DFT results

Task: estimate the r²SCAN result for the (001) CsHS2O7 surface (P-1) (8.6 Å thin film).
Answer: calculated smallest direct gap 6.107 eV

Q: What does GGA-PBEsol give for the (010) surface of RbVO3 (Pbcm) (17.0 Å film)?
A: The valence band maximum below the vacuum level is 6.2 eV.

In experiments on undoped BiSCl (SbSI type, Pnma), the band gap is 1.89 eV.
Task: estimate the rev-vdW-DF2 result for a Mg dopant on a Bi site in demicheleite-(Cl) (bismuth sulfide chloride) (12.5% Mg substitution).
Answer: calculated largest spacing between adjacent energy levels near the Fermi level 1.542 eV and calculated HOMO-LUMO gap 0.000 eV

Q: What does GGA-PBEsol give for Fe3PdPtNi2 (P-1)?
A: The magnetization M is 1.5 μ_B/atom.

Q: What does GGA-PBEsol give for the (100) Rb2AgVSe4 surface (Fddd) (4.4 Å thin film)?
A: The conduction band minimum below the vacuum level is 3.8 eV.

Task: estimate the r²SCAN result for a Ti dopant on a Sc site (site 2 of 2) in YSc2GaN4 (Pm) (1 of 8 replaced).
Answer: length of lattice vector a 4.785 angstrom, cell parameter along the b axis 3.574 angstrom, unit-cell edge length c 6.417 angstrom, average bond length at the dopant site (4 nearest neighbors) 1.978 angstrom and change in average atomic volume -1.642 %

Task: estimate the r2SCAN+D3(BJ) result for a two-dimensional structure of HfZr2NbS8 (C2/m) (2L).
Answer: workfunction 5.5 eV

Q: What does HSE give for the (110) Mg2La3Ag surface (P4/mmm) (11.0 Å thin film)?
A: The density of electronic states g(E) within roughly 0.2 eV on either side of the Fermi level is 0.870 states/eV per atom.

Q: What does BLYP give for the (11-20) TaCo2NiSi5 surface (P3m1) (7.6 Å thin film) (remark: doubtful: it includes the strain energy of another functional's geometry)?
A: The γ_surf is 1.2 J/m2.

Task: estimate the r²SCAN result for the (001) PtAu8 surface (I4/mmm) (6.1 Å thin film) (remark: doubtful).
Answer: workfunction 5.2 eV

Q: What does r²SCAN give for the (11-20) surface of TaCrGaC (P-3m1) (4.5 Å film) (remark: doubtful: the cells may be in different spin or electronic states, so their differences needn't come from the stated change)?
A: The γ_surf is 2.4 J/m2.

Task: estimate the GGA-PBEsol result for the (110) MnIr4 surface (I4/m) (8.5 Å thin film) (remark: not the ground state).
Answer: density of electronic states g(E) within roughly 0.2 eV on either side of the Fermi level 1.206 states/eV per atom, spin polarization near the Fermi level 12.03 % and largest on-site spin moment 2.671 Bohr magnetons

Q: What does GGA-PBEsol give for Sc2ZrN3 (P-3m1)?
A: The density of electronic states g(E) within roughly 0.4 eV on either side of the Fermi level is 0.173 states/eV per atom.

Task: estimate the r²SCAN result for the neutral C interstitial in Pt9CuIn2 (P4/mmm) (periodic cell with 24 atoms).
Answer: reflectance at 589 nm 65.72 %, real part of the complex refractive index at 589 nm 2.862, optical constant k at λ = 589 nm 4.299, real part of the complex refractive index at 193 nm 1.778 and optical constant k at λ = 193 nm 1.665

Task: estimate the r2SCAN+SOC result for the (11-20) BaSr2Mg2In2 surface (R-3m) (7.8 Å thin film).
Answer: calculated band-gap energy 0.0 eV

Q: What does PET-OMat-S (machine-learned potential) give for CrPt5 (P4/mmm)?
A: The ΔHf is -0.1 eV atom⁻¹.